First-principles data

According to PBEsol, Rb$_2$TaCl$_3$F (space group Immm) has a cell volume per atom of 24.1 Å^3/atom.
According to PET-OMat-S (machine-learned potential), MnFeAuAl3 (space group I4/mmm) (remark: doubtful: it relaxed to a cell whose proportions differ from the given one's by over 8%) has a cell volume per atom of 13.8 Å^3/atom.